Calculated properties

- tricobalt boride [Cmcm]: DFT (r2SCAN) (remark: metallic, and in good metals electrons carry most of the heat) bulk modulus divided by modulus of rigidity 2.27, speed of longitudinal sound waves 6.76 km s⁻¹, transverse wave speed c_T 3.56 km s⁻¹, Debye velocity 3.98 km s⁻¹, Θ_D 566 K, amorphous limit of the lattice thermal conductivity 1.8 W m-1 K-1 [observed: Co3B (Pnma): Debye temperature = 345 K (calorimetric, low-temperature specific heat)]
- HfV₆P₄ [P6̄m2]: DFT (r2SCAN) σ_abs/V for a small spherical nanoparticle in water at λ = 400–700 nm 13 μm²/μm³, σ_abs/V for a small spherical nanoparticle in water at λ = 700–1350 nm 4.4 μm²/μm³